Q: What does r²SCAN give for the neutral v_Ag defect in AgGaS4Zn2 (#82)?
A: The change of the net moment by a vacancy is 0.00 μB.

Task: estimate the r²SCANh result for TiGe11N16 (Pm).
Answer: net magnetic moment 0.00 μB per atom